Li2SrSnS4 (I-42m, no. 121), gap: HSE06, wavelength: 589, thickness: 500; PBE with spin-orbit coupling, by independent particles and with the shift to HSE06's gap, at long wavelengths; index of refraction n(λ → ∞) at the independent-particle level with spin-orbit effects 2.25; long-wavelength birefringence in the independent-particle approximation with spin-orbit coupling 0.044
Bi2CuO2Br3 (Cmcm), gap: HSE06, wavelength: 589, thickness: 500; r2SCAN with spin-orbit coupling, by independent particles and with the shift to HSE06's gap, at long wavelengths; index of refraction n(λ → ∞) at the independent-particle level with spin-orbit effects 2.40; long-wavelength birefringence in the independent-particle approximation with spin-orbit coupling 0.180